Computed values

Formula & System & Theory & Remark & Result \\
\hline
an isolated pair of neutral Ni and Br atoms & lowest electronic state found, relative to the separate atoms & scalar-relativistic CCSD(T) & not checked against measurements & pair interaction energy at an interatomic distance of 0.9 Å 167.1 eV; pair interaction energy at an interatomic distance of 1 Å 99.05 eV; pair interaction energy at an interatomic distance of 1.1 Å 60.50 eV; pair interaction energy at an interatomic distance of 1.2 Å 36.80 eV; pair interaction energy at an interatomic distance of 1.3 Å 21.98 eV; pair interaction energy at an interatomic distance of 1.4 Å 12.50 eV \\
an isolated pair of neutral Sc and In atoms & lowest electronic state found, relative to the separate atoms & scalar-relativistic PBE0 & not checked against measurements & pair interaction energy at an interatomic distance of 0.7 Å 582.9 eV; pair interaction energy at an interatomic distance of 0.8 Å 353.2 eV; pair interaction energy at an interatomic distance of 0.9 Å 225.3 eV; pair interaction energy at an interatomic distance of 1 Å 149.2 eV; pair interaction energy at an interatomic distance of 1.1 Å 100.8 eV; pair interaction energy at an interatomic distance of 1.2 Å 68.91 eV \\
two-atom system of uncharged In and Lu in free space & state: lowest found, energy reference: free atoms & scalar-relativistic LDA & not checked against measurements & pair interaction energy at an interatomic distance of 0.9 Å 405.3 eV; pair interaction energy at an interatomic distance of 1 Å 253.1 eV; pair interaction energy at an interatomic distance of 1.1 Å 163.2 eV; pair interaction energy at an interatomic distance of 1.2 Å 107.1 eV; pair interaction energy at an interatomic distance of 1.3 Å 71.08 eV; pair interaction energy at an interatomic distance of 1.4 Å 47.34 eV \\
two-atom system of uncharged As and Os in free space & state: lowest found, energy reference: free atoms & scalar-relativistic LDA & not checked against measurements & pair interaction energy at an interatomic distance of 0.35 Å 8590.7 eV; pair interaction energy at an interatomic distance of 0.4 Å 5859.9 eV; pair interaction energy at an interatomic distance of 0.45 Å 4128.8 eV; pair interaction energy at an interatomic distance of 0.5 Å 2959.4 eV; pair interaction energy at an interatomic distance of 0.6 Å 1543.7 eV; pair interaction energy at an interatomic distance of 0.7 Å 852.1 eV \\
two-atom system of uncharged C and Al in free space & state: lowest found, energy reference: free atoms & scalar-relativistic Hartree-Fock & not checked against measurements & pair interaction energy at an interatomic distance of 1.3 Å 5.940 eV; pair interaction energy at an interatomic distance of 1.4 Å 2.789 eV; pair interaction energy at an interatomic distance of 1.5 Å 0.464 eV; pair interaction energy at an interatomic distance of 1.6 Å -1.033 eV \\
an isolated pair of neutral Mn and Sn atoms & lowest electronic state found, relative to the separate atoms & scalar-relativistic MP2 & not checked against measurements & pair interaction energy at an interatomic distance of 1.6 Å 14.10 eV; pair interaction energy at an interatomic distance of 1.8 Å 5.987 eV; pair interaction energy at an interatomic distance of 2 Å 2.042 eV; pair interaction energy at an interatomic distance of 2.2 Å 0.170 eV; pair interaction energy at an interatomic distance of 2.4 Å -0.650 eV \\
two-atom system of uncharged La and Bi in free space & state: lowest found, energy reference: free atoms & scalar-relativistic PBE0 & not checked against measurements; lacks spin-orbit coupling, which matters here & pair interaction energy at an interatomic distance of 1.2 Å 175.5 eV; pair interaction energy at an interatomic distance of 1.3 Å 120.9 eV; pair interaction energy at an interatomic distance of 1.4 Å 84.29 eV; pair interaction energy at an interatomic distance of 1.5 Å 59.01 eV; pair interaction energy at an interatomic distance of 1.6 Å 41.19 eV; pair interaction energy at an interatomic distance of 1.8 Å 19.32 eV \\
two-atom system of uncharged Rb and W in free space & state: lowest found, energy reference: free atoms & scalar-relativistic CCSD(T) & not checked against measurements; lacks spin-orbit coupling, which matters here & pair interaction energy at an interatomic distance of 1.1 Å 146.9 eV; pair interaction energy at an interatomic distance of 1.2 Å 96.40 eV; pair interaction energy at an interatomic distance of 1.3 Å 64.14 eV; pair interaction energy at an interatomic distance of 1.4 Å 42.94 eV; pair interaction energy at an interatomic distance of 1.5 Å 28.97 eV; pair interaction energy at an interatomic distance of 1.6 Å 19.48 eV \\
an isolated pair of neutral Cr atoms & lowest electronic state found, relative to the separate atoms & scalar-relativistic ωB97M-V & not checked against measurements & pair interaction energy at an interatomic distance of 1.8 Å 0.106 eV \\
two-atom system of uncharged Be and F in free space & state: lowest found, energy reference: free atoms & scalar-relativistic Hartree-Fock & not checked against measurements & pair interaction energy at an interatomic distance of 0.25 Å 569.6 eV; pair interaction energy at an interatomic distance of 0.3 Å 382.6 eV; pair interaction energy at an interatomic distance of 0.35 Å 271.5 eV; pair interaction energy at an interatomic distance of 0.4 Å 202.5 eV; pair interaction energy at an interatomic distance of 0.45 Å 157.7 eV; pair interaction energy at an interatomic distance of 0.5 Å 123.9 eV \\
two-atom system of uncharged N and Bi in free space & state: lowest found, energy reference: free atoms & scalar-relativistic ωB97M-V & not checked against measurements & pair interaction energy at an interatomic distance of 0.2 Å 9176.2 eV; pair interaction energy at an interatomic distance of 0.25 Å 5727.6 eV; pair interaction energy at an interatomic distance of 0.3 Å 3731.0 eV; pair interaction energy at an interatomic distance of 0.35 Å 2526.5 eV; pair interaction energy at an interatomic distance of 0.4 Å 1778.5 eV; pair interaction energy at an interatomic distance of 0.45 Å 1289.0 eV \\
two-atom system of uncharged Co and I in free space & state: lowest found, energy reference: free atoms & scalar-relativistic ωB97M-V & not checked against measurements & pair interaction energy at an interatomic distance of 1.3 Å 41.37 eV; pair interaction energy at an interatomic distance of 1.4 Å 26.13 eV; pair interaction energy at an interatomic distance of 1.5 Å 16.16 eV; pair interaction energy at an interatomic distance of 1.6 Å 9.431 eV; pair interaction energy at an interatomic distance of 1.8 Å 1.991 eV; pair interaction energy at an interatomic distance of 2 Å -1.195 eV \\
two-atom system of uncharged Cl and Mn in free space & state: lowest found, energy reference: free atoms & scalar-relativistic LDA & not checked against measurements & pair interaction energy at an interatomic distance of 1.8 Å -3.262 eV; pair interaction energy at an interatomic distance of 2 Å -4.113 eV \\
an isolated pair of neutral C and K atoms & lowest electronic state found, relative to the separate atoms & scalar-relativistic Hartree-Fock & not checked against measurements & pair interaction energy at an interatomic distance of 0.35 Å 795.8 eV; pair interaction energy at an interatomic distance of 0.4 Å 574.6 eV; pair interaction energy at an interatomic distance of 0.45 Å 430.7 eV; pair interaction energy at an interatomic distance of 0.5 Å 333.2 eV; pair interaction energy at an interatomic distance of 0.6 Å 207.8 eV; pair interaction energy at an interatomic distance of 0.7 Å 126.9 eV \\
two-atom system of uncharged Ba and Re in free space & state: lowest found, energy reference: free atoms & scalar-relativistic ωB97M-V & not checked against measurements & pair interaction energy at an interatomic distance of 0.9 Å 511.4 eV; pair interaction energy at an interatomic distance of 1 Å 322.9 eV; pair interaction energy at an interatomic distance of 1.1 Å 205.6 eV \\
an isolated pair of neutral Ga and Rb atoms & lowest electronic state found, relative to the separate atoms & scalar-relativistic ωB97M-V & not checked against measurements & pair interaction energy at an interatomic distance of 0.25 Å 11600.3 eV; pair interaction energy at an interatomic distance of 0.3 Å 7485.1 eV; pair interaction energy at an interatomic distance of 0.35 Å 5001.8 eV; pair interaction energy at an interatomic distance of 0.4 Å 3499.3 eV; pair interaction energy at an interatomic distance of 0.45 Å 2498.8 eV; pair interaction energy at an interatomic distance of 0.5 Å 1826.2 eV \\
two-atom system of uncharged N and Sn in free space & state: lowest found, energy reference: free atoms & scalar-relativistic MP2 & not checked against measurements & pair interaction energy at an interatomic distance of 1 Å 57.39 eV; pair interaction energy at an interatomic distance of 1.1 Å 35.08 eV; pair interaction energy at an interatomic distance of 1.2 Å 20.42 eV; pair interaction energy at an interatomic distance of 1.3 Å 10.92 eV; pair interaction energy at an interatomic distance of 1.4 Å 4.923 eV; pair interaction energy at an interatomic distance of 1.5 Å 1.292 eV \\
two-atom system of uncharged Mg and I in free space & state: lowest found, energy reference: free atoms & scalar-relativistic Hartree-Fock & not checked against measurements & pair interaction energy at an interatomic distance of 0.2 Å 11158.2 eV; pair interaction energy at an interatomic distance of 0.25 Å 6891.5 eV; pair interaction energy at an interatomic distance of 0.3 Å 4595.1 eV; pair interaction energy at an interatomic distance of 0.35 Å 3206.4 eV; pair interaction energy at an interatomic distance of 0.4 Å 2271.0 eV; pair interaction energy at an interatomic distance of 0.45 Å 1644.7 eV \\
two-atom system of uncharged H and Ag in free space & state: lowest found, energy reference: free atoms & scalar-relativistic Hartree-Fock & not checked against measurements & pair interaction energy at an interatomic distance of 1.2 Å 1.267 eV; pair interaction energy at an interatomic distance of 1.3 Å 0.117 eV \\
two-atom system of uncharged Cd and Ba in free space & state: lowest found, energy reference: free atoms & scalar-relativistic CCSD(T) & not checked against measurements & pair interaction energy at an interatomic distance of 1.8 Å 15.43 eV; pair interaction energy at an interatomic distance of 2 Å 8.599 eV; pair interaction energy at an interatomic distance of 2.2 Å 5.085 eV; pair interaction energy at an interatomic distance of 2.4 Å 3.131 eV; pair interaction energy at an interatomic distance of 2.6 Å 1.944 eV; pair interaction energy at an interatomic distance of 2.8 Å 1.276 eV \\
two-atom system of uncharged Sn and Xe in free space & state: lowest found, energy reference: free atoms & scalar-relativistic Hartree-Fock & not checked against measurements & pair interaction energy at an interatomic distance of 2.4 Å 2.694 eV; pair interaction energy at an interatomic distance of 2.6 Å 1.430 eV; pair interaction energy at an interatomic distance of 2.8 Å 0.761 eV; pair interaction energy at an interatomic distance of 3 Å 0.405 eV; pair interaction energy at an interatomic distance of 3.25 Å 0.182 eV \\
an isolated pair of neutral I and Bi atoms & lowest electronic state found, relative to the separate atoms & scalar-relativistic ωB97M-V & not checked against measurements & pair interaction energy at an interatomic distance of 0.9 Å 617.7 eV; pair interaction energy at an interatomic distance of 1 Å 394.5 eV; pair interaction energy at an interatomic distance of 1.1 Å 255.7 eV \\
two-atom system of uncharged K and As in free space & state: lowest found, energy reference: free atoms & scalar-relativistic LDA & not checked against measurements & pair interaction energy at an interatomic distance of 0.5 Å 1178.7 eV; pair interaction energy at an interatomic distance of 0.6 Å 645.7 eV; pair interaction energy at an interatomic distance of 0.7 Å 388.0 eV; pair interaction energy at an interatomic distance of 0.8 Å 250.1 eV; pair interaction energy at an interatomic distance of 0.9 Å 165.0 eV; pair interaction energy at an interatomic distance of 1 Å 109.1 eV \\
two-atom system of uncharged Co and Sr in free space & state: lowest found, energy reference: free atoms & scalar-relativistic LDA & not checked against measurements & pair interaction energy at an interatomic distance of 0.6 Å 923.2 eV; pair interaction energy at an interatomic distance of 0.7 Å 527.8 eV; pair interaction energy at an interatomic distance of 0.8 Å 293.5 eV; pair interaction energy at an interatomic distance of 0.9 Å 168.0 eV; pair interaction energy at an interatomic distance of 1 Å 98.66 eV; pair interaction energy at an interatomic distance of 1.1 Å 58.55 eV \\
two-atom system of uncharged Mg and Pd in free space & state: lowest found, energy reference: free atoms & scalar-relativistic r2SCAN & not checked against measurements & pair interaction energy at an interatomic distance of 0.2 Å 10062.1 eV; pair interaction energy at an interatomic distance of 0.25 Å 6172.3 eV; pair interaction energy at an interatomic distance of 0.3 Å 4045.0 eV; pair interaction energy at an interatomic distance of 0.35 Å 2808.0 eV; pair interaction energy at an interatomic distance of 0.4 Å 2017.7 eV; pair interaction energy at an interatomic distance of 0.45 Å 1455.7 eV \\
an isolated pair of neutral Mn and Ta atoms & lowest electronic state found, relative to the separate atoms & scalar-relativistic PBE0 & not checked against measurements & pair interaction energy at an interatomic distance of 0.3 Å 10040.4 eV; pair interaction energy at an interatomic distance of 0.35 Å 6669.2 eV; pair interaction energy at an interatomic distance of 0.4 Å 4516.1 eV; pair interaction energy at an interatomic distance of 0.45 Å 3133.9 eV; pair interaction energy at an interatomic distance of 0.5 Å 2234.9 eV; pair interaction energy at an interatomic distance of 0.6 Å 1202.6 eV \\
an isolated pair of neutral Ar and Ge atoms & lowest electronic state found, relative to the separate atoms & scalar-relativistic MP2 & not checked against measurements & pair interaction energy at an interatomic distance of 0.9 Å 148.5 eV; pair interaction energy at an interatomic distance of 1 Å 100.1 eV; pair interaction energy at an interatomic distance of 1.1 Å 67.53 eV; pair interaction energy at an interatomic distance of 1.2 Å 45.32 eV; pair interaction energy at an interatomic distance of 1.3 Å 30.34 eV; pair interaction energy at an interatomic distance of 1.4 Å 20.35 eV \\
two-atom system of uncharged Ag and Bi in free space & state: lowest found, energy reference: free atoms & scalar-relativistic LDA & not checked against measurements & pair interaction energy at an interatomic distance of 0.4 Å 8561.4 eV; pair interaction energy at an interatomic distance of 0.45 Å 5991.6 eV; pair interaction energy at an interatomic distance of 0.5 Å 4339.0 eV; pair interaction energy at an interatomic distance of 0.6 Å 2441.7 eV; pair interaction energy at an interatomic distance of 0.7 Å 1415.1 eV; pair interaction energy at an interatomic distance of 0.8 Å 841.1 eV \\
two-atom system of uncharged Ti and Ga in free space & state: lowest found, energy reference: free atoms & scalar-relativistic LDA & not checked against measurements & pair interaction energy at an interatomic distance of 0.6 Å 626.5 eV; pair interaction energy at an interatomic distance of 0.7 Å 364.5 eV; pair interaction energy at an interatomic distance of 0.8 Å 226.3 eV; pair interaction energy at an interatomic distance of 0.9 Å 144.4 eV; pair interaction energy at an interatomic distance of 1 Å 92.16 eV; pair interaction energy at an interatomic distance of 1.1 Å 58.75 eV \\
an isolated pair of neutral P and Cl atoms & lowest electronic state found, relative to the separate atoms & scalar-relativistic PBE0 & not checked against measurements & pair interaction energy at an interatomic distance of 1 Å 72.49 eV; pair interaction energy at an interatomic distance of 1.1 Å 45.43 eV; pair interaction energy at an interatomic distance of 1.2 Å 27.11 eV; pair interaction energy at an interatomic distance of 1.3 Å 15.14 eV; pair interaction energy at an interatomic distance of 1.4 Å 7.504 eV; pair interaction energy at an interatomic distance of 1.5 Å 2.716 eV \\
two-atom system of uncharged O and Ag in free space & state: lowest found, energy reference: free atoms & scalar-relativistic Hartree-Fock & not checked against measurements & pair interaction energy at an interatomic distance of 0.2 Å 7139.2 eV; pair interaction energy at an interatomic distance of 0.25 Å 4430.6 eV; pair interaction energy at an interatomic distance of 0.3 Å 2888.9 eV; pair interaction energy at an interatomic distance of 0.35 Å 1978.0 eV; pair interaction energy at an interatomic distance of 0.4 Å 1412.9 eV; pair interaction energy at an interatomic distance of 0.45 Å 1035.4 eV \\
an isolated pair of neutral B and I atoms & lowest electronic state found, relative to the separate atoms & scalar-relativistic ωB97M-V & not checked against measurements & pair interaction energy at an interatomic distance of 0.5 Å 601.0 eV; pair interaction energy at an interatomic distance of 0.6 Å 351.1 eV; pair interaction energy at an interatomic distance of 0.7 Å 213.3 eV; pair interaction energy at an interatomic distance of 0.8 Å 135.8 eV; pair interaction energy at an interatomic distance of 0.9 Å 89.80 eV; pair interaction energy at an interatomic distance of 1 Å 59.87 eV \\